[rev-vdW-DF2] CH3CH(ads) → CH3(ads) + CH(ads) on IrSi(011) with Si termination, axes b < a < c (remark: this method missed its lab check): activation barrier from the adsorbed reactant = 1.93 eV
[HSE06 on r²SCAN geometries] InGaZnO4 in a low-density amorphous state at 4.75 g/cm³, O atom (bonded to 3 In; 3.18 Å from the defect) at an O vacancy (charge 0; the missing O was bonded to 2 In, 1 Ga and 1 Zn; nearest metals Zn at 1.8 Å, Ga at 1.9 Å, In at 2.6 Å, In at 2.6 Å and Ga at 3.3 Å) (remark: such values missed their lab check; a learned potential made the glass): quadrupole coupling C_Q of ¹⁷O = 5.35 MHz
[ωB97M-V//ωB97X-D3(BJ)] gas-phase dissociative ionization e⁻ + ZnH(NHtBu) → ZnH + NHtBu⁺ (rearranged) + 2 e⁻ (remark: not checked against measurements): thermochemical threshold energy at 0 K = 8.28 eV
[ωB97X-D3(BJ)] gaseous Al(iBu)2⁻, singlet, anion of: diisobutylaluminium: Al-C distance (center to ligand) = 2.052 Å, C-Al-C angle = 96 degrees
[r²SCAN ΔSCF on r²SCAN+rVV10 geometries] dried a-SiO2 with strained, exposed Si atoms and 1.4 free OH groups per nm², Cl atom (in Cl5Ta; bonded to Ta; Cl-Ta 2.32 Å; one of 3 alike) of reacted TaCl5 (inserted into a surface Si-O bond), adsorption density 0.69 nm⁻² (remark: its lab check passed, but had no case like this; one small patch, and a learned potential made the glass; the surface is metastable, as it has a lower form; other products may be lower): core-level Cl 2p3/2 binding energy (from the vacuum level of the adsorbate-free surface, calibrated to one measured line) = 204.45 eV
[rev-vdW-DF2//r²SCAN+rVV10] amorphous Si3N4 film surface with NH2 and NH site densities of 4.3 and 4.3 nm⁻², respectively, reaction Ru(cymene)(chd) → Ru(cymene)* + chd (Ru(cymene)(chd) = (1,3-cyclohexadiene)(p-cymene)ruthenium), simulation cell cross-section 1.16 nm² (remark: not checked against measurements; its edge-sharing tetrahedra may be unusually reactive; one patch of a glass that a learned potential made; the slab has a lower form): reaction energy (from the separated reactants to the adsorbed products) = 1.94 eV, reaction energy (from the separated reactants to the separated products) = 2.33 eV, reaction energy (from the separated reactants to the separated products, with the surface annealed) = 1.52 eV, desorption energy of the gaseous product = 0.39 eV
[HSE06] an O vacancy in a stack of amorphous Al2O3 between TiN(001) electrodes with 5.2 more O per nm², 9.3 Å from the electrode's outer plane at interface 2, in the amorphous Al2O3, at a site bonded to 4 Al, 8.6×10¹³ per cm² (remark: one site in one model; includes a wider rearrangement of the stack; a lone defect's would differ; not checked against measurements): formation energy at the electrode's Fermi level (against O2 molecules) = 3.57 eV, scavenging energy to move this site's O into the electrode (negative if favourable) (between the electrode's inner atoms) = 5.31 eV, scavenging energy to move this site's O into the electrode (negative if favourable) (in a vacancy of N that the electrode already has) = -0.89 eV
[B3LYP-D4/C-PCM] SiF3-OSi(OH)3 cluster model of SiO2 at the third transition state of silicon–oxygen bond scission by NH2O⁻ in water, 3 further explicit waters, etchant at 1 mol/L, associative path; at this point: H transfer: Si-O distance (bond to the leaving group) = 1.737 Å, magnitude of the imaginary frequency = 876 cm-1